## orthorhombic FePd3Au (Cmcm, orthorhombic), cell parameters taken from FePd3Cu
HISS results
remark: doubtful: it relaxed to a cell whose proportions differ from the given one's by over 8%
density of states within about 0.2 eV of the Fermi level: 0.229 states/eV per atom
spin polarisation near the Fermi level: -5.53 %
largest spin moment on one atom: 3.658 μB

## tetragonal Pb2AgCuS2F2 (P-4m2, tetragonal)
AM05 results
hole mass (harmonic mean over directions): 0.780 m_e